Computed values

| Formula | Method | Remark | Result |
|---|---|---|---|
| single molybdenum adatom on Ta(110) whose surface layer is a quarter Cr | transition-state theory on RPBE with PBEsol's prefactor | not checked against measurements; the added element's arrangement is assumed | hop frequency per pathway in the easiest direction at 25 °C 3.4e-13 s⁻¹; hop frequency per pathway in the easiest direction at 100 °C 3.3e-08 s⁻¹; hop frequency per pathway in the easiest direction at 250 °C 0.016 s⁻¹; hop frequency per pathway in the easiest direction at 400 °C 23 s⁻¹ |
| single ruthenium adatom on Co(0001) whose surface layer is a quarter Ge | transition-state theory on r2SCAN+rVV10 with RPBE's prefactor | not checked against measurements; functionals disagree on its spin; the added element's arrangement is assumed | hop frequency per pathway in the easiest direction at 25 °C 3.2e+06 s⁻¹; hop frequency per pathway in the easiest direction at 100 °C 4.2e+07 s⁻¹; hop frequency per pathway in the easiest direction at 250 °C 8e+08 s⁻¹; hop frequency per pathway in the easiest direction at 400 °C 4.1e+09 s⁻¹ |
| single copper adatom on Mo(110) whose surface layer is a quarter Sn | transition-state theory on PBEsol with r2SCAN+rVV10's prefactor | not checked against measurements; the added element's arrangement is assumed | hop frequency per pathway in the easiest direction at 25 °C 4.8 s⁻¹; hop frequency per pathway in the easiest direction at 100 °C 1100 s⁻¹; hop frequency per pathway in the easiest direction at 250 °C 550000 s⁻¹; hop frequency per pathway in the easiest direction at 400 °C 1.7e+07 s⁻¹ |
| Cu adatom on a pseudomorphic monolayer of Rh on Cu(111) | transition-state theory on RPBE with PBEsol's prefactor | not checked against measurements; the program warned about an electronic state; the added element's arrangement is assumed; only a scale, as the barrier is under 3 kT | hop frequency per pathway in the easiest direction at 100 °C 1.8e+11 s⁻¹; hop frequency per pathway in the easiest direction at 250 °C 3.5e+11 s⁻¹; hop frequency per pathway in the easiest direction at 400 °C 5.2e+11 s⁻¹ |
| single Ir atom adsorbed on Ru(10-10) | transition-state theory on PBEsol | the same calculation in r2SCAN+rVV10 missed its lab check on barriers | hop frequency per pathway in the easiest direction at 25 °C 1300 s⁻¹; hop frequency per pathway in the easiest direction at 100 °C 120000 s⁻¹; hop frequency per pathway in the easiest direction at 250 °C 2.2e+07 s⁻¹; hop frequency per pathway in the easiest direction at 400 °C 3.9e+08 s⁻¹ |
| a single Fe adatom on monolayer MoS2 | transition-state theory on rev-vdW-DF2 with r2SCAN+rVV10's prefactor | the same calculation in r2SCAN+rVV10 missed its lab check on barriers | hop frequency per pathway in the easiest direction at 25 °C 0.66 s⁻¹; hop frequency per pathway in the easiest direction at 100 °C 270 s⁻¹; hop frequency per pathway in the easiest direction at 250 °C 260000 s⁻¹; hop frequency per pathway in the easiest direction at 400 °C 1.2e+07 s⁻¹ |
| a single Cu adatom on one layer of pseudomorphic Rh on Ir(111) | transition-state theory on PBEsol with r2SCAN+rVV10's prefactor | not checked against measurements; the added element's arrangement is assumed; only a scale, as the barrier is under 3 kT | hop frequency per pathway in the easiest direction at 250 °C 1.1e+11 s⁻¹; hop frequency per pathway in the easiest direction at 400 °C 2.1e+11 s⁻¹ |
| isolated Si adatom on the bare TiN(100) surface | transition-state theory on rev-vdW-DF2 with r2SCAN+rVV10's prefactor | the same calculation in r2SCAN+rVV10 missed its lab check on barriers | hop frequency per pathway in the easiest direction at 25 °C 0.0072 s⁻¹; hop frequency per pathway in the easiest direction at 100 °C 6.4 s⁻¹; hop frequency per pathway in the easiest direction at 250 °C 15000 s⁻¹; hop frequency per pathway in the easiest direction at 400 °C 1.1e+06 s⁻¹ |
| lone copper adatom on a pseudomorphic Ru monolayer film on Rh(111) | transition-state theory on r2SCAN+rVV10 with PBEsol's prefactor | not checked against measurements; the program warned about an electronic state; the slab's magnetism may be an artefact; the added element's arrangement is assumed; only a scale, as the barrier is under 3 kT | hop frequency per pathway in the easiest direction at 250 °C 1.5e+11 s⁻¹; hop frequency per pathway in the easiest direction at 400 °C 2.7e+11 s⁻¹ |
| a single Ru adatom on W(110) with Sb in a quarter of its top layer | transition-state theory on r2SCAN+rVV10 | not checked against measurements; the adatom is metastable, as it's lower once it enters or rearranges the surface; the adatom is partly embedded, or the surface buckles under it; the added element's arrangement is assumed | hop frequency per pathway in the easiest direction at 25 °C 2.7e-11 s⁻¹; hop frequency per pathway in the easiest direction at 100 °C 1.1e-06 s⁻¹; hop frequency per pathway in the easiest direction at 250 °C 0.20 s⁻¹; hop frequency per pathway in the easiest direction at 400 °C 160 s⁻¹ |